Simulation summary

When the gas-phase oxidative addition IrCp + CH3OH → IrH(CH3O)Cp is calculated with CCSD(T)//ωB97X-D3(BJ) (remark: the same calculation in ωB97M-V missed its lab check on transition metals' reaction enthalpies; strong spin-orbit coupling is left out), the ΔH_rxn at 298 K is -292.5 kJ/mol.

We ran PBE0-D3(BJ)//ωB97X-D3(BJ) on the gas-phase ligand-exchange reaction ReF₆ + Al(CH₃)₂Cl → ReClF₅ + Al(CH₃)₂F (remark: not checked against measurements; strong spin-orbit coupling is left out) and found that its ΔH_rxn at 298 K is -15.4 kJ/mol.

We ran PW6B95-D3(BJ)//ωB97X-D3(BJ) on the gas-phase protolysis SnCl2 + CH3CH(CH3)OH → Sn(CH3CH(CH3)O)Cl + HCl and found that its ΔH_rxn at 298 K is 50.7 kJ/mol.

When the gas-phase ligand exchange Cu(acac)2 + Al(CH3)3 → Cu(acac)(CH3) + Al(acac)(CH3)2 (acac: acetylacetonate) is calculated with r2SCAN-D4//ωB97X-D3(BJ) (remark: not checked against measurements), the ΔH_rxn at 298 K is -93.4 kJ/mol.

We ran CCSD(T)//ωB97X-D3(BJ) on the gas-phase ligand-exchange reaction ReF₆ + BH₃ → ReHF₅ + BH₂F (remark: not checked against measurements; strong spin-orbit coupling is left out) and found that its ΔH_rxn at 298 K is -73.9 kJ/mol.

We ran ωB97M-V//ωB97X-D3(BJ) on the gas-phase oxidative addition WCp2 + HI → WHCp2I (remark: this method missed its lab check on transition metals' reaction enthalpies; strong spin-orbit coupling is left out) and found that its ΔH_rxn at 298 K is -237.3 kJ/mol, its ΔG of reaction at 100 °C and 1 bar is -176.2 kJ/mol, its ΔG of reaction at 200 °C and 1 bar is -159.7 kJ/mol, its ΔG of reaction at 300 °C and 1 bar is -143.3 kJ/mol and its ΔG of reaction at 400 °C and 1 bar is -127.0 kJ/mol.

We ran PW6B95-D3(BJ)//ωB97X-D3(BJ) on the gas-phase ligand exchange Pt(CH3)2(cod) + SiH(CH3)3 → PtH(CH3)(cod) + Si(CH3)4 (cod: 1,5-cyclooctadiene) (remark: not checked against measurements) and found that its ΔH_rxn at 298 K is -39.7 kJ/mol.

When the gas-phase ligand-exchange reaction TiH(CH₃)Cl₂ + SiH₄ → TiH₂(CH₃)Cl + SiH₃Cl is calculated with PW6B95-D3(BJ)//ωB97X-D3(BJ) (remark: not checked against measurements), the ΔH_rxn at 298 K is 121.9 kJ/mol.

When the protonolysis reaction PtHCl(CO)₂(g) + H₂(g) → PtH₂(CO)₂(g) + HCl(g) is calculated with CCSD(T)//ωB97X-D3(BJ) (remark: the same calculation in ωB97M-V missed its lab check on transition metals' reaction enthalpies), the ΔH_rxn at 298 K is 32.6 kJ/mol.

We ran PW6B95-D3(BJ)//ωB97X-D3(BJ) on the gas-phase ligand exchange SiH(N(CH3)2)3 + SiH2Cl2 → SiHCl(N(CH3)2)2 + SiH2ClN(CH3)2 (remark: not checked against measurements) and found that its ΔH_rxn at 298 K is -23.7 kJ/mol.

When the gas-phase ligand-exchange reaction ScH₂Cl + AlH₃ → ScH₃ + AlH₂Cl is calculated with PW6B95-D3(BJ)//ωB97X-D3(BJ) (remark: not checked against measurements), the ΔH_rxn at 298 K is 70.1 kJ/mol.

We ran CCSD(T)//ωB97X-D3(BJ) on VCl₄ + HN(CH₃)₂ → V(N(CH₃)₂)Cl₃ + HCl (protonolysis, gas phase) (remark: the same calculation in ωB97M-V missed its lab check on transition metals' reaction enthalpies) and found that its ΔH_rxn at 298 K is -31.2 kJ/mol.

When the gas-phase abstraction Ti(CH3)Cl3 + CH3 → Ti(CH3)Cl2 + CH3Cl is calculated with CCSD(T)//ωB97X-D3(BJ) (remark: the same calculation in ωB97M-V missed its lab check on transition metals' reaction enthalpies), the ΔH_rxn at 298 K is 66.2 kJ/mol.

When the protonolysis reaction Rh(NH₂)₃F₃(g) + NH₃(g) → Rh(NH₂)₄F₂(g) + HF(g) is calculated with r2SCAN-D4//ωB97X-D3(BJ) (remark: the same calculation in ωB97M-V missed its lab check on transition metals' reaction enthalpies; spin-contaminated), the ΔH_rxn at 298 K is -6.0 kJ/mol.

When the vapor-phase oxidative addition (OA) step Ru(C₆H₆) + CH₄ → RuH(C₆H₆)(CH₃) is calculated with r2SCAN-D4//ωB97X-D3(BJ) (ωB97X-V for some structures) (remark: the same calculation in ωB97M-V missed its lab check on transition metals' reaction enthalpies), the ΔH_rxn at 298 K is -98.3 kJ/mol.

When the protonolysis reaction InCl₃(g) + H₂O₂(g) → In(OOH)Cl₂(g) + HCl(g) is calculated with PW6B95-D3(BJ)//ωB97X-D3(BJ), the ΔH_rxn at 298 K is 82.8 kJ/mol.

We ran PW6B95-D3(BJ)//ωB97X-D3(BJ) on the gas-phase silylation TaH3Cp2 + SiH4 → TaH2(SiH3)Cp2 + H2 (remark: not checked against measurements) and found that its ΔH_rxn at 298 K is -34.2 kJ/mol.

When the gas-phase abstraction Co(EtCp)2 + CH3 → Co(cyclo[C(CHCH3)CHCHCHCH])(EtCp) + CH4 is calculated with PW6B95-D3(BJ)//ωB97X-D3(BJ) (remark: the same calculation in ωB97M-V missed its lab check on transition metals' reaction enthalpies), the ΔH_rxn at 298 K is -80.3 kJ/mol.

We ran CCSD(T)//ωB97X-D3(BJ) on Sn(CH₃)₄ + CH₃C(O)OH → Sn(CH₃C(O)O)(CH₃)₃ + CH₄ (protonolysis, gas phase) and found that its ΔH_rxn at 298 K is -92.6 kJ/mol.

We ran PW6B95-D3(BJ)//ωB97X-D3(BJ) on the protonolysis reaction WO(CH₃O)F₃(g) + CH₃OH(g) → WO(CH₃O)₂F₂(g) + HF(g) (remark: the same calculation in ωB97M-V missed its lab check on transition metals' reaction enthalpies) and found that its ΔH_rxn at 298 K is 8.9 kJ/mol.

When TaBr₅ + HN(CH₃)₂ → Ta(N(CH₃)₂)Br₄ + HBr (protonolysis, gas phase) is calculated with PW6B95-D3(BJ)//ωB97X-D3(BJ) (remark: the same calculation in ωB97M-V missed its lab check on transition metals' reaction enthalpies), the ΔH_rxn at 298 K is 4.1 kJ/mol.

We ran PW6B95-D3(BJ)//ωB97X-D3(BJ) on the gas-phase ligand exchange TaH3(CH3O)2 + AlH3 → TaH4(CH3O) + AlH2(CH3O) (remark: not checked against measurements) and found that its ΔH_rxn at 298 K is 72.9 kJ/mol.

We ran PBE0-D3(BJ)//ωB97X-D3(BJ) on the gas-phase ligand-exchange reaction MoH₃Cl₂ + AlH₃ → MoH₄Cl + AlH₂Cl (remark: not checked against measurements) and found that its ΔH_rxn at 298 K is -7.7 kJ/mol.

When the gas-phase reaction CoCp2 + Si(NH2)4 → Co(NH2)Cp + Si(NH2)3(cyclo[CHCHCHCHCH]) (second reactant: a molecular model of an amino group; surface modeled: silicon nitride) is calculated with PW6B95-D3(BJ)//ωB97X-D3(BJ) (remark: not checked against measurements), the ΔH_rxn at 298 K is 180.7 kJ/mol.